Computed values

## VWS2Se2 (space group Cm), on the lattice of MoWS2Se2
rVV10 results
DOS near E_F (about ±0.2 eV): 0.573 states/eV per atom

## V2AlC MAX phase (space group P6_3/mmc), -1% equibiaxial strain in (10-10)
HISS results
DOS near E_F (about ±0.2 eV): 0.393 states/eV per atom
E_strain: 2.451 meV per atom
mean in-plane stress σ_∥ (positive = tensile): -3.866 GPa

## BaAg2AlSn (space group Imm2)
r²SCAN+SOC results
DOS near E_F (about ±0.2 eV): 0.373 states/eV per atom

## MoNi3 (space group R-3m)
LDA+SOC results
DOS near E_F (about ±0.2 eV): 1.613 states/eV per atom
largest local spin magnetic moment μ_spin: 0.361 μB
magnitude of the largest atomic orbital magnetic moment: 0.033 μB

## MgCu4Sn (space group F-43m), -1% biaxial strain in the (001) plane
PBEsol results
DOS near E_F (about ±0.2 eV): 0.150 states/eV per atom
E_strain: 1.886 meV per atom
mean in-plane stress σ_∥ (positive = tensile): -2.189 GPa

## ordered Sn0.5Ge0.5 (space group P-3m1), 4 GPa
r2SCAN results
DOS near E_F (about ±0.2 eV): 0.192 states/eV per atom
average Fermi velocity: 4.846 10⁵ m/s
intraband plasma frequency ω_p (isotropic average): 2.461 eV
Drude ħω_p (ab-plane component): 2.715 eV
ħω_p,c: 1.849 eV
orientation-averaged ρλ product: 48.27 10⁻¹⁶ Ω m²

## AgCu2AsTe4 (space group I-42m), +1.6% equibiaxial strain in (001)
r²SCAN+D3(BJ) results
DOS near E_F (about ±0.2 eV): 0.179 states/eV per atom
E_strain: 2.276 meV per atom
mean in-plane stress σ_∥ (positive = tensile): 0.845 GPa

## ordered Hf0.5Zr0.5STe (space group P-3m1)
vdW-DF results
DOS near E_F (about ±0.2 eV): 0.311 states/eV per atom

## ordered ZrIn0.5Al0.5 (space group P4/mmm), +0.5% equibiaxial strain in (100)
HSE06 results
DOS near E_F (about ±0.2 eV): 0.510 states/eV per atom
average Fermi velocity: 5.197 10⁵ m/s
E_strain: 0.734 meV per atom
mean in-plane stress σ_∥ (positive = tensile): 1.106 GPa

## BaCd2AgSi (space group I4mm)
LDA results
DOS near E_F (about ±0.2 eV): 0.363 states/eV per atom

## TaO (space group R-3m)
r2SCAN results
DOS near E_F (about ±0.2 eV): 0.400 states/eV per atom
average Fermi velocity: 8.245 10⁵ m/s

## Hf2CuH2 (space group I4/mmm)
HSE06 results
remark: doubtful: it relaxed to a cell whose proportions differ from the given one's by over 8%
DOS near E_F (about ±0.2 eV): 0.248 states/eV per atom
polycrystalline shear modulus in the Voigt-Reuss-Hill approximation: 50.81 GPa
E_VRH: 136.3 GPa
second-order elastic constant C11: 203.5 GPa
second-order elastic constant C12: 102.9 GPa
second-order elastic constant C13: 120.2 GPa

## GaP (space group P6_3/mmc), 2 GPa
HSE12s results
DOS near E_F (about ±0.2 eV): 0.261 states/eV per atom
average Fermi velocity: 7.572 10⁵ m/s

## TaPt (space group Cmcm)
PBEsol results
DOS near E_F (about ±0.2 eV): 0.896 states/eV per atom
average Fermi velocity: 3.579 10⁵ m/s
polycrystalline shear modulus in the Voigt-Reuss-Hill approximation: 62.77 GPa
E_VRH: 174.2 GPa
isotropic Poisson ratio (VRH): 0.387
longitudinal wave velocity of the polycrystalline aggregate: 4.222 km/s

## La2AsSe (space group R-3m)
r2SCAN results
DOS near E_F (about ±0.2 eV): 0.398 states/eV per atom
average Fermi velocity: 6.317 10⁵ m/s
intraband plasma frequency ω_p (isotropic average): 4.246 eV
Drude ħω_p (ab-plane component): 4.272 eV
ħω_p,c: 4.193 eV
orientation-averaged ρλ product: 19.53 10⁻¹⁶ Ω m²

## Ta3W2Co (space group P4/mmm)
LDA results
DOS near E_F (about ±0.2 eV): 0.882 states/eV per atom